Simulation summary

Q: What does PBEsol+D3(BJ) give for a (010) slab of Cu2GeSe3 (copper germanium selenide) (Cc, No. 9) (11.9 Å film)?
A: The ionization potential (IP) is 4.8 eV.

Q: What does r2SCAN+D3(BJ) give for a nanosheet of MoS6W2 (Cm, No. 8) (2 layers) (remark: doubtful)?
A: The ionization potential (IP) is 5.6 eV.